Calculated properties

Crystal	Case	Functional	Remark	ΔE_ads for the molecularly adsorbed state (negative = stable) [eV]
amorphous SiO2 with 4.1 OH per nm²	dichlorobis(cyclopentadienyl)hafnium adsorbed on a full inhibitor layer of bis(dimethylamino)dimethylsilane (bound by SiMe2(NMe2)2 + H* → SiC4H12N* + C2H7N; 2.1 per nm²), less one molecule per cell,, 1.45 nm² cell	r²SCAN+rVV10	not checked against measurements; one patch of a glass that a learned potential made; the reference layer relaxed to a lower form; the slab has a lower form	-0.87
clean Ru(0001)	(2,4-dimethylpentadienyl)(ethylcyclopentadienyl)ruthenium adsorbed on a full inhibitor layer of bis(dimethylamino)dimethylsilane (bound by SiMe2(NMe2)2 → SiC6H17N2* + ½ H2; 1.9 per nm²), 1.57 nm² cell	r²SCAN+rVV10	not checked against measurements	-0.82
clean W(110)	tetrakis(dimethylamido)hafnium adsorbed on a full inhibitor layer of 1,3-dimethylimidazol-2-ylidene (bound by IMe → C5H7N2* + ½ H2; 3.4 per nm²), 1.48 nm² cell	r²SCAN+rVV10	not checked against measurements	-0.75
a-HfO2 (6.7 OH/nm²)	H2 adsorbed on a full inhibitor layer of aniline (bound by aniline + OH* → C6H6N* + H2O; 4.2 per nm²), 1.19 nm² cell	rev-vdW-DF2//r²SCAN+rVV10	r2SCAN+rVV10 missed its lab check on layers' densities and losses; one patch of a glass that a learned potential made	-0.01